First-principles data

Crystal & Case & Theory & Remark & log10(k$_f$/s⁻¹) at 200 °C & log10(k$_f$/s⁻¹) at 300 °C & log10(k$_f$/s⁻¹) at 400 °C \\
\hline
the reaction Mo((CH3)3CN)2(N(CH3)2)2* → Mo((CH3)3CN)(N(CH3)2)2* + (CH3)3CN* on Mo(321) precovered with 9.0 NH per nm² & 1.67 nm² cell & harmonic transition-state theory on RPBE//rev-vdW-DF2 & the layer rearranges into a higher form than its reference, and a lower one may exist; it may split as it lands; the barrier may be far too high, as the path may not begin at the reactant's lowest pose; the search may have missed a lower arrangement of the layer; DFT didn't follow the whole path; may be too fast, as any rise to the separated fragments isn't counted; the reactant is unbound in this method, so this means little & -20.9 & -15.1 & -11.0 \\